Computed values

* hydroxylated α-cristobalite SiO₂(101) (single silanols, 4.9 OH/nm²), band of the twist of SiH2 bonded to two O (one mode per cell) at the reacting site after the step O-SiH3* + H2O → O-SiH2(OH)* + H2 (earlier: SiH3(NiPr2) binds at O-H and loses NiPr2 as HNiPr2), supercell cross-section 1.6 nm²: r2SCAN+rVV10 (remark: not checked against measurements; the product may have lower forms) infrared intensity I_⊥ (per cell, field perpendicular to the surface plane) 2.9 km/mol
* bare silicon (001) surface with a 2×1 reconstruction, band of the umbrella of SiH3 bonded to Sn (one mode per cell) at the reacting site after the step SiH4(g) → SiH3* + H* (at the two atoms of one dimer (bare Si and bare Sn)), supercell cross-section 2.4 nm²: rev-vdW-DF2 (remark: not checked against measurements; the product may have lower forms) infrared intensity I_⊥ (per cell, field perpendicular to the surface plane) 150 km/mol
* clean Si0.5Ge0.5(001)-2×1, band of the bend of SiH bonded to two Ge and Si (2 modes per cell) at the reacting site after the step SiH4(g) → SiH3* + H* (at the two atoms of one dimer (bare Si and bare Si)), supercell cross-section 2.5 nm²: r2SCAN+rVV10 (remark: not checked against measurements; this method's intensities are noisy on Si and Ge, and weak ones by twofold or more; the product may have lower forms) infrared intensity I_⊥ (per cell, field perpendicular to the surface plane) 0.5 km/mol
* (2×1)-reconstructed Ge(100) surface with each dimer capped by one OH and one H and all OH on the same side of the row, band of the wag of CH2 bonded to C and N (mixed with the umbrella of CH3 bonded to C; 3 modes per cell) at the reacting site after the step O-H* + Hf(NEtMe)4 → O-Hf(NEtMe)3* + HNEtMe, supercell cross-section 1.3 nm²: DFT-PBEsol (remark: not checked against measurements; the product may have lower forms) infrared intensity I_⊥ (per cell, field perpendicular to the surface plane) 4.4 km/mol
* hydroxylated m-HfO₂(1̄11) with 2.3 terminal and 2.3 bridging OH groups per nm², band of the Hf-O stretch of OH bonded to Hf (mixed with the torsion of OH bonded to Hf; one mode per cell) at the reacting site before the step O-H* + SiMe3Cl → O-SiMe3* + HCl, supercell cross-section 1.3 nm²: DFT-PBEsol (remark: not checked against measurements) infrared intensity I_⊥ (per cell, field perpendicular to the surface plane) 29 km/mol
* surface-hydroxylated α-Al₂O₃(0001) with bridge-bonded OH at an areal density of 15.3 nm⁻², band of the bend of OH bonded to two Al (the highest in wavenumber of 3 such; one mode per cell) at the reacting site before the step O-H* + SiCl4 → O-SiCl3* + HCl, supercell cross-section 1.4 nm²: rev-vdW-DF2 (remark: not checked against measurements) infrared intensity I_⊥ (per cell, field perpendicular to the surface plane) 2.3 km/mol
* β-Si₃N₄(0001) (NH₂: 6.0 nm⁻², NH: 6.0 nm⁻²), band of the symmetric N-H stretch of hydrogen-bonded NH2 bonded to Si (one mode per cell) at the reacting site after the step N-H* + MoF6 → N-MoF5* + HF, supercell cross-section 1.5 nm²: DFT-PBEsol (remark: not checked against measurements; the product may have lower forms; rough, from few k-points) in-plane infrared intensity I_x + I_y per cell 330 km/mol
* zinc-blende ZnS(110) with 1 ML of H₂S (one per surface Zn), one-third dissociated into SH and H, band of the torsion of SH bonded to Zn (mixed with the torsion of SH2 bonded to Zn; the lower in wavenumber of 2 such; one mode per cell), supercell cross-section 1.2 nm²: DFT-PBEsol (remark: not checked against measurements; rough, from few k-points) in-plane infrared intensity I_x + I_y per cell 39 km/mol